| Compound | Case | Method | Remark | Adsorption energy (negative if bound) [eV] |
|---|---|---|---|---|
| tricarbonyl(2,3-dimethylbutadiene)ruthenium adsorbed on amorphous SiO2 with 2.1 OSiMe3 and 2.1 OH per nm² | coverage 0.69 per nm², intact | RPBE-D3//r2SCAN+rVV10 | not checked against measurements; one small patch, and a learned potential made the glass; the surface is metastable, as it has a lower form | -0.70 |